## GaAl<sub>2</sub>N<sub>2</sub>P (P3m1), uniaxial [11-20] strain of -2.25%
LDA results
DOS within ~0.2 eV of E<sub>F</sub>: 0.096 states/eV per atom
strain energy per atom: 3.996 meV/atom
uniaxial stress (+ tensile, − compressive): -4.037 GPa

## PbZn3Se3Te (R3m)
r²SCAN results
E<sub>f</sub>: -0.63 eV atom⁻¹